First-principles data

Within LC-ωPBE-D3(BJ)/SMD//B3LYP-D4 with no outer waters, the aqueous conversion of [Co(C2H3O2)(H2O)5]⁺ (octahedral, quartet, ligand bound by 1 carboxyl O) to [Co(C2H3O2)(H2O)3]⁺ (trigonal bipyramidal, quartet, ligand bound by 2 carboxyl O) (balanced by liquid water; ligand, in any protonation state: acetate) (remark: not checked against measurements) is found to have a standard Gibbs energy change (ΔG°, 25 °C) of 7.4 kJ/mol.

the aqueous conversion of [Ni(NH3)2(OH)(H2O)3]⁺ (octahedral, triplet) to [Ni(NH3)2(OH)(H2O)2]⁺ (square pyramidal, triplet) (reaction balanced with liquid water) was studied in LC-ωPBE-D3(BJ)/SMD//B3LYP-D4 with no outer waters (remark: not checked against measurements), where its standard Gibbs energy change (ΔG°, 25 °C) equals 0.4 kJ/mol.

Within r2SCAN-D4/SMD//B3LYP-D4 with no outer waters, the aqueous conversion of [TaOF3(OH)(H2O)]⁻ (distorted octahedral, singlet) to [TaF3(OH)3]⁻ (octahedral, singlet) (balanced by liquid water) (remark: not checked against measurements) is found to have a standard Gibbs energy change (ΔG°, 25 °C) of -3.0 kJ/mol.

Within ωB97M-V/SMD//B3LYP-D4 with 12 explicit outer waters and a learned potential's vibrations, the aqueous conversion of [Ga(C2H6O2)(H2O)4]³⁺ (octahedral, singlet, ligand bound by 2 alcohol OH, protonated at coordinated alcohol O ×2) to [Ga(C2H6O2)(H2O)5]³⁺ (octahedral, singlet, ligand bound by 1 alcohol OH, protonated at alcohol O and coordinated alcohol O) (balanced by liquid water; ligand, in any protonation state: ethylene glycol) (remark: not checked against measurements; unsure by about 10 kJ/mol) is found to have a standard Gibbs energy change (ΔG°, 25 °C) of 12.0 kJ/mol.

Within r2SCAN-D4/SMD//B3LYP-D4 with no outer waters, the aqueous conversion of [Cu(C6H5O2)(H2O)3]⁺ (square pyramidal, doublet, ligand bound by 1 phenolic O and 1 phenolic OH, protonated at coordinated phenolic O) to [Cu(C6H5O2)(H2O)4]⁺ (square pyramidal, doublet, ligand bound by 1 phenolic O, protonated at phenolic O) (balanced by liquid water; ligand, in any protonation state: catecholate) (remark: not checked against measurements) is found to have a standard Gibbs energy change (ΔG°, 25 °C) of -8.9 kJ/mol.

the aqueous conversion of [Ce(OH)3(H2O)4]⁺ (pentagonal bipyramidal, singlet) to [CeO(OH)(H2O)4]⁺ (octahedral, singlet) (balanced by liquid water) was studied in ωB97M-V/SMD//B3LYP-D4 with no outer waters (remark: not checked against measurements), where its standard Gibbs energy change (ΔG°, 25 °C) equals -0.7 kJ/mol.

Within LC-ωPBE-D3(BJ)/SMD//B3LYP-D4 with no outer waters, the aqueous conversion of [Fe(C3H6NO3)(H2O)4]²⁺ (octahedral, sextet, ligand bound by 1 alcohol O and 1 carboxyl O, protonated at amine N) to [Fe(C3H7NO3)(OH)(H2O)4]²⁺ (octahedral, sextet, ligand bound by 1 carboxyl O, protonated at alcohol O and amine N) (balanced by liquid water; ligand, in any protonation state: L-serinate) (remark: not checked against measurements) is found to have a standard Gibbs energy change (ΔG°, 25 °C) of 15.1 kJ/mol.

the aqueous conversion of [Cu(C4H5NO4)(H2O)3] (octahedral, doublet, ligand bound by 1 amine N and 2 carboxyl O) to [Cu(C4H5NO4)(H2O)2] (square pyramidal, doublet, ligand bound by 1 amine N and 2 carboxyl O) (balanced by liquid water; ligand, in any protonation state: iminodiacetate) was studied in LC-ωPBE-D3(BJ)/SMD//B3LYP-D4 with no outer waters (remark: not checked against measurements), where its standard Gibbs energy change (ΔG°, 25 °C) equals -9.4 kJ/mol.